Calculated properties

When Pca21-phase Hf0.5Zr0.5O2 with aluminum on 6.25% of its cation sites, 1.56% of its O sites vacant to compensate and a further 1.56% vacant without compensation (zero pressure, single Hf15Zr15Al2O62 SQS realization, uniform (no nucleation or domain walls) switching through the tetragonal phase) is calculated with r²SCAN+rVV10 (remark: not checked against measurements; the tetragonal structure is distorted), the switching barrier Eb is 62.9 meV per formula unit, the ΔE between final and initial polarization states, E_final − E_initial, with dopants kept on their original sites is 54.9 meV per formula unit and the spontaneous polarization Ps (half the switched charge along c) is 49.9 μC cm⁻².

When polar Pca2₁ Hf0.5Zr0.5O2 containing Ca on 3.12% of cation sites together with compensating O-site vacancies on 1.56% of O sites ((111) thin film, in-plane biaxial strain +1%, one Zr16Hf15CaO63 quasirandom supercell, homogeneous ferroelectric switching with the path passing through the tetragonal polymorph) is calculated with r²SCAN+rVV10 (remark: not checked against measurements), the switching barrier Eb is 39.1 meV per formula unit, the ΔE between final and initial polarization states, E_final − E_initial, with dopants kept on their original sites is 13.6 meV per formula unit, the spontaneous polarization Ps (half the switched charge along c) is 46.6 μC cm⁻² and the spontaneous polarization Ps perpendicular to the film plane is 26.8 μC cm⁻².

When wurtzite Al0.75Sc0.25N doped with 12.5% Lu on the cation sites (zero external stress, single Al30Sc12Lu6N48 SQS cell, lowest-lying free (unconstrained) switching path found, 48-f.u. cell) is calculated with HSE06 on r²SCAN+rVV10 geometries (remark: not checked against measurements), the switching barrier Eb is 56.1 meV per formula unit.

We ran r2SCAN meta-GGA on polar orthorhombic (space group No. 29) HfO2 with Si on 6.25% of cation sites, the dopants arranged to fill adjacent cation planes normal to c in turn (unclamped Hf30Si2O64 supercell, homogeneous polarization inversion that interconverts the polar and nonpolar layers) (remark: not checked against measurements; another path to the same state is lower) and found that its switching barrier Eb is 37.5 meV per formula unit.